First-principles data

## 4H-SiC (P63mc), Sn on C's site, 4H polytype, hexagonal (h) C site, charge +2
DFT-PBEsol results
remark: rough, as its electronic state depends on the k-points; the force constants are rough; sensitive to a small gap between the defect's levels
stretching force constant between Sn and Si (the nearest Si): 16.8 eV/Å²
stretching force constant between Sn and Si (the 2nd to 4th nearest Si): 10.8 eV/Å²